Calculated properties

* Sc4In3Si (Pmm2, #25): r2SCAN electrons per atom (filled shells, Sc 3d) 1.8, band centre from the Fermi level (filled shells, Sc 3d) -1.36 eV, electrons per atom (filled shells, In 5s) 1.2, band centre from the Fermi level (filled shells, In 5s) -5.77 eV, electrons per atom (filled shells, In 5p) 2.6, band centre from the Fermi level (filled shells, In 5p) -2.25 eV
* Gd2WO6 (P2/c, #13): r2SCAN electrons per atom (filled shells, O 2p) 4.8, band centre from the valence band top (filled shells, O 2p) -2.19 eV
* Hf2Cu2Sn (P4/mbm, #127): r2SCAN electrons per atom (filled shells, Hf 5d) 3.1, band centre from the Fermi level (filled shells, Hf 5d) -2.41 eV, electrons per atom (filled shells, Cu 3d) 9.6, band centre from the Fermi level (filled shells, Cu 3d) -3.87 eV, electrons per atom (filled shells, Sn 5s) 1.3, band centre from the Fermi level (filled shells, Sn 5s) -8.59 eV
* V4GeC2S (P-6m2, #187): r2SCAN electrons per atom (filled shells, V 3d) 3.9, band centre from the Fermi level (filled shells, V 3d) -3.04 eV, electrons per atom (filled shells, Ge 4s) 1.5, band centre from the Fermi level (filled shells, Ge 4s) -9.07 eV, electrons per atom (filled shells, Ge 4p) 2.9, band centre from the Fermi level (filled shells, Ge 4p) -3.68 eV